Simulation summary

1. Ta2Al (I41/amd, no. 141), (0 0 1) face, film 12.9 angstroms in thickness: DFT-PBEsol work function 4.60 eV
2. YPt2Al (P63/mmc, no. 194), (10-10) face, film 11.2 angstroms in thickness: GAM work function 3.61 eV